Simulation summary

GaAlO3 (Pmn21), (100) surface, 7.7 Å film by DFT (PBEsol) (remark: doubtful: the cells may differ in a second way, such as a distortion that only some of them made, so their differences needn't come from the stated change) → valence band maximum below the vacuum level 6.72 eV
WSSe (Pm), atomically thin sheet, 1-layer-thick film by PBE0@PBE (remark: doubtful) → valence band maximum below the vacuum level 5.64 eV
AlIn2P2As (010) surface (Cm), slab thickness = 8.2 Å by r2SCAN meta-GGA → valence band maximum below the vacuum level 5.52 eV
Ga6Te4SeS, atomically thin sheet by DFT (PBEsol) → valence band maximum below the vacuum level 5.23 eV
AlGaInAs3 (010) surface (Cm), slab thickness = 6.2 Å by PBE+D3 → valence band maximum below the vacuum level 5.05 eV
HfSSe (P3m1), atomically thin sheet, number of layers: 3 by PBE+D3(BJ) (remark: doubtful) → valence band maximum below the vacuum level 5.72 eV
ZnMgO2 (010) surface (Cm), slab thickness = 6.5 Å by PBE+D3 → valence band maximum below the vacuum level 5.77 eV
ZnHgTe2 (11-20) surface (P3m1), slab thickness = 6.7 Å by PBE+D3 → valence band maximum below the vacuum level 5.29 eV
B3As2Sb (11-20) surface (P3m1), slab thickness = 3.5 Å by r2SCAN meta-GGA → valence band maximum below the vacuum level 5.42 eV
In5N2As3 (11-20) surface (R3m), slab thickness = 7.9 Å by r2SCAN meta-GGA → valence band maximum below the vacuum level 5.11 eV
MgHg4Te5 (I-4m2), (100) surface, 6.9 Å film by DFT (PBE) → valence band maximum below the vacuum level 4.90 eV
schiavinatoite (BNbO4), (110) facet, slab thickness = 8.7 Å by DFT (PBE) → valence band maximum below the vacuum level 7.83 eV
zirconium titanate (100) surface (Pmn2_1), slab thickness = 5.8 Å by optB88-vdW → valence band maximum below the vacuum level 7.75 eV
GaSBr (Pmmn), atomically thin sheet, number of layers: 2 by MS2 → valence band maximum below the vacuum level 6.65 eV
YVO4 (I41/amd), (110) surface, 5.0 Å film by HSE06 hybrid DFT → valence band maximum below the vacuum level 8.63 eV
B1 lithium chloride (110) surface, slab thickness = 14.3 Å by DFT (PBEsol) → valence band maximum below the vacuum level 6.69 eV